r2SCAN+rVV10 run on BiCuS₂ (1 0 2) surface [Pnma, No. 62], outermost layer S, subsurface 2 Cu, from the bulk band edges finished: electron affinity χ = 4.26 eV